First-principles data

Formula  Space group  Method  Result
Sr4MgFe2O6S2  P-4m2  r2SCAN  mean Sr Bader volume 16.6 Å³; mean Mg Bader volume 6.4 Å³; mean Fe Bader volume 8.3 Å³; mean O Bader volume 13.8 Å³; mean S Bader volume 34.8 Å³
Fr2BrCl7  I4/mmm  r2SCAN+rVV10  mean Fr Bader volume 45.0 Å³; mean Br Bader volume 19.3 Å³; mean Cl Bader volume 30.3 Å³
Ta5Ge (tantalum germanide)  Cmmm  r2SCAN  mean Ta Bader volume 17.2 Å³; mean Ge Bader volume 18.8 Å³
Zr2AgN (zirconium silver nitride)  Cmcm  r2SCAN  mean Zr Bader volume 14.8 Å³; mean Ag Bader volume 23.1 Å³; mean N Bader volume 12.3 Å³